Simulation summary

When MgZnO₂ (Pmc21) with 12.5% of the Mg sites occupied by Sn (2.6×10²¹ cm⁻³) (neutral dopants arranged periodically in an ordered alloy, fixed undoped r2SCAN cell, without spin-orbit interaction) is calculated with LAK on r²SCAN geometries (remark: not checked against measurements; the host is distorted throughout the cell), the doping-induced valence band edge shift (aligned at the host cores) is -0.067 eV, the unfolded spectral weight of the valence band maximum is 81 % and the tin character of the valence band edge is 0.1 %.
We ran LAK on r²SCAN geometries on GaSb (F-43m) with C on 3.12% of the Ga sites (5.5×10²⁰ cm⁻³) (periodic array of neutral dopants, at the undoped r2SCAN+rVV10 lattice, no spin-orbit coupling) (remark: not checked against measurements) and found that its doping-induced valence band edge shift (aligned at the host cores) is -0.035 eV, its unfolded spectral weight of the valence band maximum is 96 %, its carbon character of the valence band edge is 0.6 % and its valence band edge spin splitting (minority minus majority) is 0.004 eV.
We ran DFT-r2SCAN on MgZnO₂:Hf (Pmc2₁, No. 26) with Hf substituting for 3.12% of the Mg (6.6×10²⁰ cm⁻³) (neutral dopants arranged periodically in an ordered alloy, fixed undoped r2SCAN cell, without spin-orbit interaction) (remark: not checked against measurements) and found that its doping-induced valence band edge shift (aligned at the host cores) is -0.013 eV, its unfolded spectral weight of the valence band maximum is 90 %, its hafnium character of the valence band edge is 0.0 %, its doping-induced conduction band edge shift (aligned at the host cores) is -0.094 eV, its conduction-band-edge spectral weight after doping is 99 % and its percentage contribution of hafnium to the conduction band minimum (CBM) is 1.3 %.
We ran DFT-r2SCAN on InP (F-43m) with B on 6.25% of the In sites (1.2×10²¹ cm⁻³) (periodic array of neutral dopants, at the undoped r2SCAN+rVV10 lattice, no spin-orbit coupling) (remark: not checked against measurements) and found that its doping-induced valence band edge shift (aligned at the host cores) is -0.005 eV, its unfolded spectral weight of the valence band maximum is 90 %, its boron character of the valence band edge is 0.6 %, its doping-induced conduction band edge shift (aligned at the host cores) is -0.234 eV, its conduction-band-edge spectral weight after doping is 92 % and its percentage contribution of boron to the conduction band minimum (CBM) is 3.4 %.
When N-doped InSb (F-43m, 2.3×10²⁰ cm⁻³, 1.56% of Sb sites substituted) (periodic doping, neutral charge state, lattice vectors held at pristine r2SCAN+rVV10 values, SOC off) is calculated with LAK on r²SCAN geometries (remark: not checked against measurements; the doped cell's gap is inverted; the doped cell is a semimetal), the doping-induced valence band edge shift (aligned at the host cores) is -0.015 eV, the unfolded spectral weight of the valence band maximum is 96 %, the nitrogen character of the valence band edge is 0.4 %, the doping-induced conduction band edge shift (aligned at the host cores) is -0.436 eV, the conduction-band-edge spectral weight after doping is 53 % and the percentage contribution of nitrogen to the conduction band minimum (CBM) is 3.5 %.
When ZnTe (F-43m) with N on 6.25% of the Te sites (1.1×10²¹ cm⁻³) (periodic array of neutral dopants, at the undoped r2SCAN+rVV10 lattice, no spin-orbit coupling) is calculated with LAK on r²SCAN geometries (remark: not checked against measurements), the doping-induced valence band edge shift (aligned at the host cores) is -0.021 eV, the unfolded spectral weight of the valence band maximum is 89 %, the nitrogen character of the valence band edge is 2.8 %, the doping-induced conduction band edge shift (aligned at the host cores) is -0.636 eV, the conduction-band-edge spectral weight after doping is 71 % and the percentage contribution of nitrogen to the conduction band minimum (CBM) is 6.2 %.
We ran LAK on r²SCAN geometries on I-substituted cubic ZnS (F-43m) ([I] = 8.0×10²⁰ cm⁻³, 3.12% of S sites) (periodic dopants in the neutral charge state, lattice vectors of the r2SCAN-relaxed undoped host, spin-orbit effects omitted) (remark: not checked against measurements) and found that its doping-induced valence band edge shift (aligned at the host cores) is -0.025 eV, its unfolded spectral weight of the valence band maximum is 98 %, its iodine character of the valence band edge is 2.2 %, its doping-induced conduction band edge shift (aligned at the host cores) is -0.027 eV, its conduction-band-edge spectral weight after doping is 94 % and its percentage contribution of iodine to the conduction band minimum (CBM) is 0.6 %.
We ran LAK on r²SCAN geometries on Si-doped GaP (F-43m, 7.7×10²⁰ cm⁻³, 3.12% of P sites substituted) (periodic dopants in the neutral charge state, lattice vectors of the r2SCAN-relaxed undoped host, spin-orbit effects omitted) (remark: not checked against measurements) and found that its doping-induced valence band edge shift (aligned at the host cores) is 0.175 eV, its unfolded spectral weight of the valence band maximum is 88 %, its silicon character of the valence band edge is 6.3 %, its doping-induced conduction band edge shift (aligned at the host cores) is 0.044 eV, its conduction-band-edge spectral weight after doping is 99 % and its percentage contribution of silicon to the conduction band minimum (CBM) is 0.6 %.